Calculated properties

Q: What does DFT-r2SCAN give for a sheet of Ti2S2TeSe (remark: doubtful: it includes the strain energy of another functional's geometry)?
A: The mixing energy relative to isostructural TiSSe and TiSTe sheets is 8.120 meV/atom.